r2SCAN+rVV10 gives Sc3AsSe6 (P-1) an energy of formation of -1.5 eV/atom. r2SCAN+rVV10 gives GaSnO2 (P6_3/mmc, no. 194) an energy of formation of -1.4 eV/atom. r2SCAN+rVV10 predicts that Hg3BeS4 (P2/c) has an energy of formation of -0.4 eV/atom. r2SCAN gives Nb5Co3 (P4/mmm, no. 123) an energy of formation of 0.0 eV/atom. r2SCAN gives ZrTi2C (P2/m) an energy of formation of -0.5 eV/atom. r2SCAN predicts that PdGa2O5 (C2/m) has an energy of formation of -1.5 eV/atom. r2SCAN+U gives AlV2O4 (I4_1/amd, no. 141) an energy of formation of -2.8 eV/atom. r2SCAN+rVV10 predicts that Cs4CuGaTe4 (P-1, no. 2) has an energy of formation of -0.9 eV/atom. r2SCAN+rVV10 predicts that Mn5PtAs2 (I4/mmm, no. 139) has an energy of formation of -0.5 eV/atom. r2SCAN predicts that Ru34AlO2 (P-3m1, no. 164) has an energy of formation of -0.2 eV/atom. r2SCAN+rVV10 predicts that BiRhRuO6 (Pc) has an energy of formation of -1.2 eV/atom. r2SCAN gives GeTaN3 (C2/m, no. 12) an energy of formation of -0.7 eV/atom. r2SCAN predicts that FeNi5Ge3 (Pnma, no. 62) has an energy of formation of -0.2 eV/atom. r2SCAN predicts that NaZnBi6 (P2_1/m, no. 11) has an energy of formation of -0.1 eV/atom. r2SCAN gives ordered MnSn0.5Ge0.5 (P6/mmm, no. 191) an energy of formation of 0.0 eV/atom. r2SCAN+rVV10 predicts that Zr2Te3F2 (P-1) has an energy of formation of -2.1 eV/atom. r2SCAN gives Sr3VSb3 (P-1) an energy of formation of -1.0 eV/atom. r2SCAN+rVV10 gives LaBiSbO6 (P-1, no. 2) an energy of formation of -2.0 eV/atom. r2SCAN+rVV10 predicts that CuSeS3 (P-1, no. 2) has an energy of formation of -0.1 eV/atom. HSE06 predicts that K3TlSc2S6 (C2/m, no. 12) has an energy of formation of -1.5 eV/atom. r2SCAN gives ErZrSbO5 (P2_1/c, no. 14) an energy of formation of -3.0 eV/atom. r2SCAN gives BaLaNbO5 (P2_1/c, no. 14) an energy of formation of -3.3 eV/atom. r2SCAN predicts that Cu2HfO3 (C2/m, no. 12) has an energy of formation of -2.0 eV/atom. r2SCAN gives HB3O5 (P2_1, no. 4) an energy of formation of -2.3 eV/atom.